DFT results

We ran GFN1-xTB (tight binding) on Co1 Ni4 Si10 in R-3m, no. 166 (remark: without LO-TO splitting) and found that its highest-frequency Γ mode without LO–TO splitting is 342 cm^-1.

When Al1 As1 In1 Sb1 in R3m, no. 160 (lattice parameters set to GaAlAsSb values) is calculated with PET-OMAD-S (machine-learned potential) (remark: without LO-TO splitting), the highest-frequency Γ mode without LO–TO splitting is 383 cm^-1.

We ran GGA-PBEsol on Ba1 Te3 in P-421m, no. 113 (remark: without LO-TO splitting) and found that its highest-frequency Γ mode without LO–TO splitting is 145 cm^-1.

When B5 N2 P3 in Imm2, no. 44 is calculated with GFN1-xTB (tight binding) (remark: without LO-TO splitting), the highest-frequency Γ mode without LO–TO splitting is 920 cm^-1.

We ran GGA-PBEsol on Ba2 O6 Sn1 Zr1 in Fm-3m, no. 225 (remark: without LO-TO splitting) and found that its highest-frequency Γ mode without LO–TO splitting is 767 cm^-1.

When Sn1 Te2 in Fd-3m, no. 227 is calculated with GGA-PBEsol (remark: without LO-TO splitting), the highest-frequency Γ mode without LO–TO splitting is 137 cm^-1.

When a sheet of Cd1 I2 is calculated with GGA-PBE (remark: without LO-TO splitting), the highest-frequency Γ mode without LO–TO splitting is 138 cm^-1.

When In1 N2 Sc1 in R-3m, no. 166 (-1% (0001) biaxial strain) is calculated with MACE-MPA-0 (machine-learned potential) (remark: without LO-TO splitting), the highest-frequency Γ mode without LO–TO splitting is 508 cm^-1.